amorphous SiO2 with 4.1 OH per nm², surface Si atom (bonded to 3 O, and to F of the adsorbate; 1.2 Å below the adsorbate-free surface's top heavy atom) beside reacted BF3 (split into BF2 (on O) and F (on Si)), coverage 0.69 per nm² by r2SCAN on r2SCAN+rVV10 geometries (remark: one small patch, and a learned potential made the glass; the surface is metastable, as it has a lower form; other products may be lower) -> Bader charge of Si (ground state) 3.24 e, Bader charge of Si (with the core hole, counting its charge) 3.53 e
bare Si(100), with buckled dimers (p(2×2)), Si atom (in C3H9OSi; bonded to O and 3 C) of reacted SiMe3(OMe) (split into C3H9OSi (on Si) and CH3 (on Si)), coverage 0.85 per nm² by r2SCAN on r2SCAN+rVV10 geometries (remark: other products may be lower) -> Bader charge of Si (ground state) 2.91 e, Bader charge of Si (with the core hole, counting its charge) 2.17 e, adsorbate's gain of Bader electrons with the core hole (which overstates the charge transfer) 0.15
beta-trisilicon tetranitride (P6_3/m), Sb-on-Si substitution (Sb_Si), in the q = -1 charge state by r²SCAN -> Bader charge of Si (one atom 3.6 Å from the defect's centre) 3.07 e, Bader charge of N (one atom 3.7 Å from the defect's centre) -2.31 e, Bader charge of Si (one atom 3.7 Å from the defect's centre) 3.07 e, Bader charge of N (one atom 4.1 Å from the defect's centre) -2.31 e, Bader charge of N (one atom 5.0 Å from the defect's centre) -2.32 e, Bader charge of N (one atom 5.3 Å from the defect's centre) -2.32 e
bare Ru(0001), Si atom (in SiH; bonded to H, and to 3 Ru of the surface) of reacted SiH4 (split into SiH (on Ru) and 3 × H (on Ru)), coverage 0.99 per nm² by r2SCAN on r2SCAN+rVV10 geometries (remark: other products may be lower) -> Bader charge of Si (ground state) 1.43 e, Bader charge of Si (with the core hole, counting its charge) 0.33 e, adsorbate's gain of Bader electrons with the core hole (which overstates the charge transfer) 1.75
clean (010) face of orthorhombic NiSi (Pnma, shortest axis b), Si atom (in C6H18N3Si; bonded to 3 N, and to Si of the surface) of reacted SiH(NMe2)3 (split into C6H18N3Si (on Si) and H (on Ni)), 0.89 nm⁻² coverage by r2SCAN on r2SCAN+rVV10 geometries (remark: the thin slab distorts; the surface is metastable, as it has a lower form; other products may be lower) -> Bader charge of Si (ground state) 1.97 e, Bader charge of Si (with the core hole, counting its charge) 1.60 e, adsorbate's gain of Bader electrons with the core hole (which overstates the charge transfer) 0.85
4H-carborundum, defect pair of a N-on-C substitution and a B-on-Si substitution (N_C–B_Si), 4H polytype, charge 0, on the Si site with 4 C at 1.89 to 1.90 Å and the C site with 4 Si at 1.88 to 1.90 Å, atom: Si with 1 N at 1.80 Å and 3 C at 1.88 Å, 1.8 Å from the defect by r²SCAN -> Bader charge of Si (ground state) 2.81 e, change in the Bader charge of Si (from the perfect crystal) 0.07 e
Si2N2O (Cmc21), Ti on Si's site, charge 0, atom: Si with 1 O at 1.62 Å and 3 N at 1.72 Å, 3.2 Å from the defect by r²SCAN -> Bader charge of Si (ground state) 3.12 e, change in the Bader charge of Si (from the perfect crystal) -0.01 e